Calculated properties

1. Ca6InGa (No. 139): r²SCAN bare conduction-electron plasma energy E_p 4.16 eV, minimum unscreened ħω_p over polarizations 3.94 eV, first (lowest) plasmon energy 9.95 eV, plasmonic figure of merit −ε′/ε″ at 633 nm 1.7, solar absorptance α_s (opaque) 29 %, light transmittance τ_v of a 10 nm layer 61 %
2. Sc6MoBi2 (No. 189): r²SCAN bare conduction-electron plasma energy E_p 1.15 eV, minimum unscreened ħω_p over polarizations 0.94 eV, first (lowest) plasmon energy 14.25 eV, plasmonic figure of merit −ε′/ε″ at 633 nm 0.00, solar absorptance α_s (opaque) 49 %, light transmittance τ_v of a 10 nm layer 30 %
3. Cu2Al (No. 63): r²SCAN bare conduction-electron plasma energy E_p 7.85 eV, minimum unscreened ħω_p over polarizations 7.61 eV, first (lowest) plasmon energy 15.60 eV, plasmonic figure of merit −ε′/ε″ at 633 nm 0.14, solar absorptance α_s (opaque) 30 %, light transmittance τ_v of a 10 nm layer 29 %
4. PdPt3Zn (No. 11): r²SCAN bare conduction-electron plasma energy E_p 3.09 eV, minimum unscreened ħω_p over polarizations 2.70 eV, plasmonic figure of merit −ε′/ε″ at 633 nm 0.51, solar absorptance α_s (opaque) 32 %, light transmittance τ_v of a 10 nm layer 21 %, hyperbolic bandwidth 0.00 eV
5. La3NiAu3 (Imm2): r²SCAN bare conduction-electron plasma energy E_p 3.52 eV, minimum unscreened ħω_p over polarizations 2.92 eV, first (lowest) plasmon energy 11.47 eV, plasmonic figure of merit −ε′/ε″ at 633 nm 0.37, solar absorptance α_s (opaque) 39 %, light transmittance τ_v of a 10 nm layer 32 %
6. Mg7Pt2Au2 (Imm2): r²SCAN bare conduction-electron plasma energy E_p 5.33 eV, minimum unscreened ħω_p over polarizations 4.82 eV, first (lowest) plasmon energy 9.89 eV, plasmonic figure of merit −ε′/ε″ at 633 nm 1.1, solar absorptance α_s (opaque) 25 %, light transmittance τ_v of a 10 nm layer 30 %
7. Er2Au2In (No. 127): r²SCAN bare conduction-electron plasma energy E_p 4.17 eV, minimum unscreened ħω_p over polarizations 3.14 eV, plasmonic figure of merit −ε′/ε″ at 633 nm 0.61, solar absorptance α_s (opaque) 37 %, light transmittance τ_v of a 10 nm layer 37 %, mean imaginary dielectric constant ε₂ due to interband transitions at wavelengths of 800 to 2500 nm 40
8. YAu4GaAl2 (No. 166): r²SCAN bare conduction-electron plasma energy E_p 5.60 eV, minimum unscreened ħω_p over polarizations 3.19 eV, first (lowest) plasmon energy 13.31 eV, plasmonic figure of merit −ε′/ε″ at 633 nm 0.21, solar absorptance α_s (opaque) 33 %, light transmittance τ_v of a 10 nm layer 17 %
9. PdSn4P2 (P2/m): r2SCAN+rVV10 bare conduction-electron plasma energy E_p 3.38 eV, minimum unscreened ħω_p over polarizations 2.54 eV, first (lowest) plasmon energy 14.89 eV, solar absorptance α_s (opaque) 53 %, light transmittance τ_v of a 10 nm layer 23 %, hyperbolic bandwidth 0.00 eV
10. Pd2Pt2Au3 (No. 12): r²SCAN bare conduction-electron plasma energy E_p 4.88 eV, minimum unscreened ħω_p over polarizations 4.06 eV, plasmonic figure of merit −ε′/ε″ at 633 nm 0.73, solar absorptance α_s (opaque) 29 %, light transmittance τ_v of a 10 nm layer 24 %, hyperbolic bandwidth 0.00 eV
11. Ag2GeSbTe4 (No. 10): r2SCAN+rVV10 bare conduction-electron plasma energy E_p 4.36 eV, minimum unscreened ħω_p over polarizations 3.98 eV, first (lowest) plasmon energy 15.76 eV, solar absorptance α_s (opaque) 41 %, light transmittance τ_v of a 10 nm layer 8 %, hyperbolic bandwidth 0.00 eV
12. Y2Ru3 (No. 64): r²SCAN bare conduction-electron plasma energy E_p 2.76 eV, minimum unscreened ħω_p over polarizations 1.09 eV, first (lowest) plasmon energy 9.82 eV, solar absorptance α_s (opaque) 39 %, light transmittance τ_v of a 10 nm layer 18 %, hyperbolic bandwidth 0.00 eV